Calculations on amorphous Al<sub>2</sub>O<sub>3</sub> covered by Ta<sub>3</sub>Y with r2SCAN with HSE06 band edges (remark: a learned potential made the glass; doubtful) yield a Schottky barrier Φ<sub>p</sub> of 4.937 eV.

With r2SCAN+rVV10, we obtain for the tetragonal Ba<sub>2</sub>Nb<sub>5</sub>O<sub>9</sub>(001)/orthorhombic InPO<sub>4</sub>(112) interface a minimum atom–atom distance between film and substrate of 2.60 Å and an interface dipole of -3.06 eV.

With r2SCAN+rVV10, we obtain for the cubic GaSb(110)/orthorhombic SrGd<sub>2</sub>O<sub>4</sub>(001) interface an ideal work of separation of 0.71 J/m2, a minimum atom–atom distance between film and substrate of 1.91 Å and an interface dipole of 1.26 eV.

Calculations on a rhombohedral RhF<sub>3</sub>(01-12)/hexagonal WS<sub>2</sub>(0001) stack with r2SCAN+rVV10 with HSE06 band edges yield a hole barrier from RhF<sub>3</sub> into WS<sub>2</sub> of -1.90 eV and an electron barrier from WS<sub>2</sub> into RhF<sub>3</sub> of -0.20 eV.